[r²SCAN] Li2SnSiS4(101) surface (No. 121) (remark: perhaps lowered by a distortion): surface energy = 0.5 J/m2
[r²SCAN] Ni3In6Pb(012) surface (No. 59), spin-paired calculation: surface energy = 0.7 J/m2
[r²SCAN+rVV10] TmNiSn(101) surface (No. 62), spin-paired calculation: surface energy = 1.4 J/m2
[r²SCAN] Mg11Cd4SnTe16(312) surface (No. 121) (remark: perhaps lowered by a distortion): surface energy = 0.4 J/m2